1. amorphous In-Ga-Zn-O (In:Ga:Zn = 2:1:3), O atom (bonded to 3 In; 2.97 Å from the defect) at an O vacancy (charge +2; the missing O was bonded to 3 In and 1 Ga; nearest metals In at 2.2 Å, In at 2.3 Å, In at 2.5 Å, Ga at 2.6 Å and Ga at 3.1 Å): LAK on r2SCAN geometries (remark: such values missed their lab check; a learned potential made the glass) oxygen-17 quadrupolar coupling C_Q 4.79 MHz
2. cubic La2O3 (space group Ia-3), interstitial Pd: HSE06 (remark: a lower state may be missing; a charge may not be stable; this method missed its lab check on levels) zero-phonon line (ZPL) for electron capture at q = +1 2.85 eV, Franck-Condon shift dFC for capture of an electron by a center of charge +1 1.89 eV, luminescence band maximum for radiative capture of an electron by the defect with charge +1 0.96 eV, emission FWHM at 300 K for electron capture in charge state +1 0.80 eV
3. wurtzite AlN, substitutional selenium impurity at the nitrogen site (Se_N), charge 0, spin 1/2, about Cs symmetry, nucleus: N with 4 Al at 1.88 to 1.89 Å, 1.89 Å from the atom with the most spin: HSE06 ¹⁴N principal hyperfine coupling constant (smallest in magnitude) 23.6 MHz, ¹⁴N HFC principal value Aii (second largest in magnitude) 23.7 MHz, principal ¹⁴N hyperfine coupling constant of largest magnitude 27.5 MHz, core contribution to A_iso(¹⁴N) -0.62 MHz
4. bare GaN(101̄0) surface, S atom (bonded to H and C, and to Ga of the surface) of intact adsorbed EtSH, surface coverage 1.01 nm⁻²: HSE06 ΔSCF on r2SCAN+rVV10 geometries (remark: its lab check passed, but had no case like this; at best metastable, as a reacted form is lower) binding energy Eb of the sulfur 2p3/2 level with respect to the vacuum level of the surface without adsorbates (calibrated to one measured line) 169.46 eV
5. α-Al2O3 (space group R-3c), Mg on Al's site next to Si on Al's site, charge +1, spin 1/2, about C1 symmetry, nucleus: Al with 6 O at 1.83 to 1.98 Å, 1.87 Å from the atom with the most spin: DD-PBE0 on HSE06 geometries (remark: the isotropic part lacks core polarization) isotropic hyperfine parameter a for ²⁷Al -24.7 MHz, ²⁷Al dipolar hyperfine coupling b (A∥ = a_iso + 2b) 1.06 MHz
6. Sn_Al substitution at the Σ3 (111)[11̄0] STGB in CsCl-type NiAl, solute concentration per unit boundary area: 7.04 nm⁻²: LAK + Landauer transport (remark: the same calculation in r2SCAN missed its lab check on pure metals' clean boundaries; may not be converged) impurity-induced excess boundary resistance (resistance × area) -0.061 fΩ m², AR 0.657 fΩ m², R̄ 41.4 %, area-normalised Landauer conductance, G/A 0.6310 ×10¹⁵ S/m²
7. reaction Ru(C2H5)Cp(CO)2* → Ru(C2H5)Cp(CO)* + CO* on Ru(10-15) precovered with 8.9 O per nm², cell cross-section 1.69 nm^2: harmonic transition-state theory on rev-vdW-DF2 (remark: this method missed its lab check on clean surfaces' barriers; the layer has a lower arrangement that the search missed; the barrier may be too high, as the path starts above the reactants' lowest state; the layer rearranges into a higher form than its reference, and a lower one may exist; the search may have missed a lower arrangement of the layer; may be too fast, as any rise to the separated fragments isn't counted) decadic logarithm of the reactive sticking coefficient at 300 °C in the absence of blocking by the layer 0.0
8. short-circuited TiN(111)/ZrO₂(001)/TiN(111) capacitor with a polar Pca2_1 film and Ti-terminated electrodes, 8 cation planes thick, rock-salt TiN strained to fit the film, abrupt single-domain model, polarization counted from cubic fluorite, with 1/2 O removed for each outermost cation at its top interface, polarized away from the top interface, at the interface that the polarization points away from: r2SCAN+rVV10 (remark: not checked against measurements) surface density of contacts between the film's O and the electrode's Ti 11.3 per nm², smallest interatomic separation between film-side O and electrode-side Ti 2.05 angstrom, avg. contact length, film O to electrode Ti 2.12 angstrom, surface density of contacts between the film's Zr and the electrode's Ti 23.8 per nm², smallest interatomic separation between film-side Zr and electrode-side Ti 2.95 angstrom, avg. contact length, film Zr to electrode Ti 3.38 angstrom
9. Si0.5Ge0.5(100)-(2×1), with one H on each dimer atom, band of the rock of CH2 bonded to C and N (mixed with the rock of CH3 bonded to C; 2 modes per cell) at the reacting site after the step Si-H* + Hf(NEtMe)4 → Si-Hf(NEtMe)3* + HNEtMe, 1.2 nm² cell: r2SCAN+rVV10 (remark: one random arrangement of the alloy; the product may have lower forms) intensity-weighted band center in the harmonic approximation 803 cm^-1, harmonic vibrational frequency upon H-to-D isotopic substitution 594 cm^-1
10. Pca2₁ HfO₂ with 6.25% Sc on cation sites, compensated by vacancies on 1.56% of O sites, biaxially strained (+1%) (001) film, single Hf₃₀Sc₂O₆₃ SQS, coherent polarization reversal, O-crossing path through Pbcm (cation planes traversed): PBEsol (remark: not checked against measurements) ΔEsw (switching barrier) 167.6 meV per formula unit, end-point energy difference of the switching path (final minus initial) at fixed dopant arrangement 1.9 meV per formula unit, Ps along c (ΔP/2) 67.9 μC/cm2
11. bare Pt(111), ordered monolayer of the carboxylic acid C7HF5O2 (R-COOH → RCOO* + ½ H2, R = pentafluorophenyl), 3 molecules per nm², 1 per cell: rev-vdW-DF2 mean number of surface anchoring bonds 2 per molecule, bond length ⟨r(O_mol–Pt_surf)⟩ 2.10 angstrom
12. atomic N on acac-precovered Ir(111) (3.1 acac/nm²), 1.61 nm² cell, acac: acetylacetonate: rev-vdW-DF2 (remark: this method missed its lab check on clean surfaces; the layer rearranges into a lower form than its reference; the search may have missed a lower arrangement of the layer) formation energy (reference species: NH₃(g), H₂(g)) 0.77 eV
13. m-ZrO₂, calcium-silicon pair (Ca_Zr–Si_Zr), charge -1, spin 1/2, about C1 symmetry, nucleus: O with 3 Zr at 2.03 to 2.14 Å, 2.73 Å from the atom with the most spin: HSE06 (remark: this charge is never the stable one) isotropic hyperfine interaction with the oxygen-17 nucleus -6.03 MHz, anisotropic part b of the ¹⁷O hyperfine interaction (A∥ = a_iso + 2b) -4.74 MHz, ¹⁷O quadrupolar coupling constant CQ -0.53 MHz, nuclear quadrupole coupling asymmetry η 0.36, ∫(ρ↑ − ρ↓) dV over the atom's Voronoi cell 0.027 electrons, PAW-sphere s spin population of the atom 0.001 electrons
14. acetylacetone (enol) adsorbed on bare β-Si3N4(10-10), adsorbed without dissociation, 0.76/nm²: ωB97M-V//r2SCAN+rVV10 (remark: not checked against measurements; at best metastable, as a reacted form is lower in r2SCAN+rVV10; a bond of the surface opens) binding energy to the surface (negative if bound) -2.89 eV
15. Cu(111) (clean surface), C atom (bonded to N and 3 C; one of 2 alike) of intact adsorbed SiH2(NHtBu)2, surface coverage 0.67 nm⁻²: r2SCAN on r2SCAN+rVV10 geometries (remark: a charge-transfer final state, so the main line may lie higher) Q_Bader of C (final state, incl. core-hole charge) -0.68 e, Bader electron gain ΔN of the adsorbate in response to core ionization (overestimates the transferred charge) 0.45
16. one adsorbed Fe atom on an Pd(100) substrate: transition-state theory on PBEsol (remark: the same calculation in r2SCAN+rVV10 missed its lab check on barriers) per-path rate constant for hopping in the lowest-barrier direction at 25 °C 2.3e-07 s⁻¹, per-path rate constant for hopping in the lowest-barrier direction at 100 °C 0.0017 s⁻¹, per-path rate constant for hopping in the lowest-barrier direction at 250 °C 44 s⁻¹, per-path rate constant for hopping in the lowest-barrier direction at 400 °C 12000 s⁻¹
17. adsorbate-free θ-phase TaN(0001) with Ta as the top layer, ordered monolayer of the thiol C4H10S (R-SH → RS* + ½ H2, R = butyl), packing density 3.84 molecules/nm², 2 per supercell: r2SCAN+rVV10 on rev-vdW-DF2 geometries (remark: not checked against measurements) work function Φ of the uncoated substrate 5.24 eV
18. amorphous indium gallium oxide with an atomic In:Ga ratio of 3:1, O atom (bonded to 3 In and 1 Ga; 3.74 Å from the defect) at interstitial H (charge -1; as a hydroxyl; nearest metals In at 2.6 Å, In at 2.6 Å, In at 3.0 Å, In at 3.0 Å and Ga at 3.2 Å): HSE06 on r2SCAN geometries (remark: such values missed their lab check; a learned potential made the glass; it may ionize in a larger cell; metals trap two of the electrons, and in HSE06 such forms are almost never as stable as charge +1; includes a lasting rearrangement of the glass) oxygen-17 quadrupolar coupling C_Q -2.88 MHz
19. reaction Al(Me-amd)(CH3)2* → Al(CH3)2* + Me-amd* on Al/Cu-terminated θ-CuAl2(101), Me-amd: N,N'-dimethylacetamidinate: RPBE//rev-vdW-DF2 (remark: this method puts whole depositions too far uphill) reaction energy with each species adsorbed separately -0.06 eV
20. amorphous In-Ga-Zn oxide (In:Ga:Zn = 1:1:4), Ga atom (with a share of the trapped electrons; neighbours O at 1.92, 1.93 and 1.94 Å; nearest metal Zn at 2.49 Å; 1.62 Å from the defect) at an O vacancy holding one H (charge -1; as H on metal; the missing O was bonded to 1 Ga and 2 Zn; nearest metals Ga at 1.6 Å, Zn at 1.7 Å, Zn at 2.3 Å, Zn at 3.1 Å and Zn at 3.2 Å): r2SCAN ΔSCF (remark: not checked against measurements; a learned potential made the glass; metals trap two of the electrons, and in HSE06 such forms are almost never as stable as charge +1; without the cell's charged background, about 0.2 eV higher per unit of positive charge) Ga 2p BE shift vs. mean Ga BE of the defect-free film -0.41 eV
21. SiH3Cl adsorbed on Ni-terminated δ-Ni2Si(100) (axes b < a < c) precovered with 2.9 PF3 per nm², 1.05 nm² cell: RPBE//rev-vdW-DF2 (remark: the same calculation in rev-vdW-DF2 missed its lab check on clean surfaces; an adsorbed state may be short-lived; it may split as it lands) ΔE_ads (negative for stable adsorption) -0.85 eV, change in E_ads with respect to the pristine surface (positive = less strongly bound) 0.22 eV
22. tetragonal IrO₂ (space group P4₂/mnm), vacancy-mediated migration of palladium, substitutional on the Ir site, paired with V_Ir: PBEsol on r2SCAN geometries (remark: the same calculation in r2SCAN missed its lab check; a structure wasn't relaxed in its final electronic state) extrinsic diffusion activation energy (fixed vacancy concentration) 4.37 eV
23. monoclinic HfO₂ (space group P2₁/c), calcium-niobium pair (Ca_Hf–Nb_Hf), charge -2, spin 1/2, about C1 symmetry, nucleus: O with 1 Nb at 2.03 Å and 2 Hf at 2.06 to 2.11 Å, 2.03 Å from the atom with the most spin: PBEsol on HSE06 geometries isotropic hyperfine interaction with the oxygen-17 nucleus 3.53 MHz, anisotropic part b of the ¹⁷O hyperfine interaction (A∥ = a_iso + 2b) -3.53 MHz, ∫(ρ↑ − ρ↓) dV over the atom's Voronoi cell 0.037 electrons
24. cubic ordered Mg₀.₂₅Zn₀.₇₅Se (space group P4̄3m), substitutional beryllium impurity at the zinc site (Be_Zn), ordered alloy, elemental reference states for all atomic chemical potentials: rev-vdW-DF2 with HSE06 band edges (remark: not checked against measurements) ΔHf (EF = E_VBM + Eg/2) -0.14 eV, most stable charge state with the Fermi level at midgap 0.00 e
25. ZnO (wurtzite), Li content 16.7% and Ga content 16.7% of cation sites, zero stress, one Zn₃₂Li₈Ga₈O₄₈ SQS supercell, coherent switching path through the planar layered-hexagonal structure: PBEsol (remark: the same calculation in r2SCAN+rVV10 missed its lab check; real films switch at far lower fields) theoretical intrinsic coercivity from the steepest slope of the polarization-reversal path, forward 14.5 MV/cm, Ec (intrinsic, max. path slope, backward) 14.9 MV/cm
26. 4H-SiC, titanium-fluorine pair (Ti_Si–Fᵢ), 4H host, defect of charge +1 at the Si site having 4 C atoms between 1.88 and 1.89 Å away: r2SCAN average partial charge from Bader analysis of 3 carbon atoms 3.6 Å away from the defect center -2.72 e, net Bader charge of one silicon atom located 5.0 Å from the centre of the defect 2.72 e
27. surface reaction Al(N(CH₃)₂)Cl(ads) → Al(N(CH₃)₂)(ads) + Cl(ads) on Ni₂Al₃(101̄1) with Al termination: rev-vdW-DF2 (remark: this method missed its lab check) barrier height from the adsorbed reactant to the transition state 0.45 eV
28. cubic ScAl (space group Pm3̄m), vacancy-mediated migration of gold, substitutional on the Sc site, paired with V_Sc: PBEsol on r2SCAN geometries (remark: not checked against measurements; the whole cell distorts, so it may depend on the cell's size; an upper bound; activation energies built on it missed their lab check) 3D migration barrier 1.28 eV, highest saddle-point energy for solute jumps, relative to the most stable solute–vacancy pair 0.84 eV
29. P on Si's site with added H near the interface of SiO2 on Si(001), 7.8 Å into the Si from interface 1: HSE06 (remark: one site in one model; the passivant doesn't stay bonded at the defect; not checked against measurements) energy change on passivation, with atoms exchanged with H₂ molecules and the Fermi level at the centre of the silicon band gap (negative if energy is released) 1.18 eV
30. W replacing Hf near the interface of amorphous HfO₂ on a single WSe₂ layer, 1.8 Å into the amorphous HfO2 from interface 1, at a site bonded to 5 O, Fermi level at the VBM of monolayer WSe2, against bcc W and hcp Hf: HISS (remark: one site in one model; a hybrid's energy for a metal is a doubtful reference; not checked against measurements) defect formation energy E_f for q = 0 5.80 eV
31. Ge(111) with a full monolayer of H in on-top sites, band of the Ge-H stretch of GeH bonded to three Ge (4 modes per cell) at the reacting site after the step Ge-H* + MoO2Cl2 → Ge-MoO2Cl* + HCl, supercell cross-section 1.2 nm²: rev-vdW-DF2 (remark: the product may have lower forms) intensity-weighted band center in the harmonic approximation 1981 cm^-1
32. SiO₂/4H-SiC (polar faces), added N atom (bonded to 3 Si at 1.77 to 2.02 Å; 0.3 Å into the amorphous SiO2 from the interface at the Si face (0001) of 4H-SiC) at a C dangling bond (backed by three Si, a C adatom over a second-layer C) with N in place of the C (charge 0; 0.3 Å into the amorphous SiO2 from the interface at the Si face (0001) of 4H-SiC) in a stack: PBEsol ΔSCF on HSE06 geometries (remark: atoms' shifts narrowly missed their lab check; one small model of the interface; atoms move off their sites) N 1s XPS peak position in binding energy (4H-SiC VBM at zero, calibrated to one measured peak) 395.16 eV